chalcopyrite As2CdSi, -1% [001] uniaxial strain by HSE => theoretical band gap 1.5 eV; vs experiment: unstrained As2CdSi (chalcopyrite, I-42d): band gap = 1.55 eV
SSe7Sn2Ta2 (space group P3m1), biaxial ε_∥ = -0.8%, (0001) plane by r2SCAN+D3(BJ) => theoretical band gap 0.0 eV
AsIn6N4P (space group P3m1), under 2 GPa by r²SCAN => theoretical band gap 0.0 eV
CK2N2 (space group C2/m) by HSE => theoretical band gap 4.5 eV
CrNb3 (space group P63/mmc) by r²SCAN => theoretical band gap 0.0 eV
Cu2NiSn4 (space group R-3m), in the AuCu2Sn4 lattice by GGA-PBEsol => theoretical band gap 0.0 eV
CaCl6K2Pb (space group Fm-3m) by HSE => theoretical band gap 5.2 eV
tetragonal CaO3Ti (space group I4/mcm), +0.75% [110] uniaxial strain by GW (G0W0@HSE06) => theoretical band gap 4.3 eV; vs experiment: unstrained CaO3Ti (Pnma): band gap = 3.4 eV (ceramic, approximate)
Fe6InSi (space group R-3m), NSP calculation by GGA-PBEsol => theoretical band gap 0.0 eV
AsLa2N (space group P4/mmm), +1.2% [110] uniaxial strain by HSEsol (remark: doubtful: the gap is so narrow that the bands may be crossed or inverted) => theoretical band gap 0.1 eV
Sr2HgAsSb (space group Cmc21), +1% biaxial strain in the (001) plane, other dimensions held by HSE => theoretical band gap 0.4 eV
ordered LuSe0.8S0.2 (space group I4/mmm), biaxial ε_∥ = -1%, (001) plane by r²SCAN => theoretical band gap 0.0 eV